Compound & Theory & Remark & Computed insulator gap [eV] \\
\hline
amorphous Mg0.8Si0.2O0.87N0.22 on GaN & dielectric-dependent PBE0 & a learned potential made the glass & 4.838 \\
a-Al$_{0.8}$Si$_{0.2}$O$_{1.6}$/InGaAs$_2$ heterojunction & dielectric-dependent PBE0 & a learned potential made the glass; this method failed its lab check & 7.533 \\
a-GaLaO$_3$/GaN heterojunction & dielectric-dependent PBE0 & a learned potential made the glass & 5.276 \\
a-Sc$_{0.7}$Si$_{0.3}$O$_{1.65}$/4H-SiC heterojunction & dielectric-dependent PBE0 & a learned potential made the glass & 6.839 \\
a-Si$_{0.6}$Ca$_{0.4}$O$_{1.6}$/MoS$_2$ monolayer heterojunction & dielectric-dependent PBE0 & a learned potential made the glass; this method failed its lab check & 7.885 \\
amorphous B0.9Ti0.1O1.55 on monolayer MoS2 & dielectric-dependent PBE0 & a learned potential made the glass; this method failed its lab check & 8.672 \\
a-La$_{0.8}$Al$_{0.2}$O$_{1.29}$N$_{0.14}$/Si$_3$Ge heterojunction & dielectric-dependent PBE0 & a learned potential made the glass; this method failed its lab check & 4.173 \\
a-Nb$_2$Si$_2$O$_9$/4H-SiC heterojunction & dielectric-dependent PBE0 & a learned potential made the glass & 6.694 \\
a-Si$_{0.9}$Nd$_{0.1}$O$_{1.95}$/GaN heterojunction & dielectric-dependent PBE0 & a learned potential made the glass; 4f levels left out & 8.704 \\
a-Si$_2$Y$_2$O$_7$/InP heterojunction & dielectric-dependent PBE0 & a learned potential made the glass; this method failed its lab check & 7.296 \\
a-Ga$_2$Ti$_2$O$_7$/WS$_2$ monolayer heterojunction & dielectric-dependent PBE0 & a learned potential made the glass; this method failed its lab check & 5.362 \\
a-Mg$_{0.5}$P$_{0.5}$O$_{1.07}$N$_{0.46}$/GaN heterojunction & dielectric-dependent PBE0 & a learned potential made the glass & 6.729 \\
a-Al$_{0.6}$Er$_{0.4}$O$_{1.5}$/GaN heterojunction & dielectric-dependent PBE0 & a learned potential made the glass; 4f levels left out & 6.543 \\
a-Be$_{0.8}$Ti$_{0.2}$O$_{1.03}$N$_{0.11}$/GaN heterojunction & dielectric-dependent PBE0 & a learned potential made the glass & 5.594 \\
amorphous Be0.6Zr0.4O1.4 on 4H-SiC & dielectric-dependent PBE0 & a learned potential made the glass & 6.448 \\
a-Hf$_{0.7}$Ge$_{0.3}$O$_2$/4H-SiC heterojunction & dielectric-dependent PBE0 & a learned potential made the glass & 6.054 \\
a-Al$_{0.7}$Ga$_{0.3}$O$_{1.5}$/Si heterojunction & dielectric-dependent PBE0 & a learned potential made the glass; this method failed its lab check & 6.209 \\
a-Al$_{0.7}$Nb$_{0.3}$O$_{1.8}$/4H-SiC heterojunction & dielectric-dependent PBE0 & a learned potential made the glass & 5.993 \\
a-Si$_{0.9}$Sr$_{0.1}$O$_{1.9}$/GaN heterojunction & dielectric-dependent PBE0 & a learned potential made the glass & 8.521 \\
a-Si$_{0.8}$Ti$_{0.2}$O$_{1.71}$N$_{0.19}$/GaSb heterojunction & dielectric-dependent PBE0 & a learned potential made the glass; this method failed its lab check & 6.873 \\
a-Nb$_{0.7}$Si$_{0.3}$O$_{2.35}$/4H-SiC heterojunction & dielectric-dependent PBE0 & a learned potential made the glass & 5.714 \\
a-Hf$_{0.7}$Nd$_{0.3}$O$_{1.35}$N$_{0.34}$/4H-SiC heterojunction & dielectric-dependent PBE0 & a learned potential made the glass; 4f levels left out & 4.636 \\
amorphous Ga0.8La0.2O1.5 on GaN & dielectric-dependent PBE0 & a learned potential made the glass & 5.054 \\
a-Sc$_{0.5}$Y$_{0.5}$O$_{1.09}$N$_{0.27}$/GaN heterojunction & dielectric-dependent PBE0 & a learned potential made the glass & 4.120 \\